Simulation summary

- thermal-mode ALD W on W(110) (precursor: WCl5, co-reactant: (CH3)2NNH2), doses: 10 Pa for 2 s then 100 Pa for 10 s, with 5 s purges: a mean-field microkinetic model on RPBE//rev-vdW-DF2 (worse than guessing on published processes) (remark: this model missed its lab check; saturation is unsure, as dense layers rebuild the surface; etching, with solid C favoured; that may be false, as this functional puts deposition too far uphill; etching may be this functional's error) net W deposition per ALD cycle at 400 °C -0.20 atoms/nm²